Computed values

Within DFT-r2SCAN, potassium phosphide in No. 194 is found to have a calculated minimum direct band gap of 0.702 eV. Mg2ZnO3 in P-6m2 was studied in SCAN, where its calculated minimum direct band gap equals 2.927 eV. SnSi₃O₈ in No. 65 (ε_[100] = +2.4%, uniaxial) was studied in HSE06@PBE, where its calculated minimum direct band gap equals 5.250 eV. Within PBE+D3(BJ), InGa₃P₄ in No. 115 (lattice parameters set to InGa₃As₄ values) is found to have a calculated minimum direct band gap of 0.667 eV.